Calculated properties

According to DFT-PBEsol, Cd5ZnTe6 (space group P31m, no. 157) has a volume of 33.0 Å³ per atom.

According to DFT-r2SCAN, a neutral Sc vacancy in ScIr2NiB (space group P4/mmm) (30-atom cell, from the pure elements) has a ΔEf of 5.49 eV.

At the DFT-PBEsol level, a (0 0 1) slab of MgFe4Sn6 (space group I-42m, no. 121) (thickness t = 9.5 Å) (remark: doubtful) shows a spin polarisation near the Fermi level of -45.43 %.

At the DFT-PBEsol level, a (0 0 1) slab of ordered Si0.5Ge0.5 (space group Pnnm, no. 58) (7.9 Å slab, dangling bonds saturated with H) shows an IP of 4.58 eV.

According to DFT (LDA), an ultrathin sheet of SnTeS4 (space group Pmn2_1, no. 31) (2 layers thick) has an electron affinity of 5.27 eV.

According to optPBE-vdW, a (1 0 0) slab of YIr3 (space group C2/m, no. 12) (thickness t = 4.3 Å) (remark: doubtful: it includes the strain energy of another functional's geometry) has a specific surface energy of 2.06 J/m².

At the DFT (LDA) level, CaCu3Si3GeO12 (space group R-3, no. 148) shows a net spin moment of 0.15 μB per atom.

At the DFT (LDA) level, the point defect Cl_S (site 2 of 2) in Y4GaAsS2 (space group P2/m, no. 10) (substituted fraction x = 1/8) (remark: doubtful: it includes the strain energy of another functional's geometry) shows a substitution energy of 1.09 eV.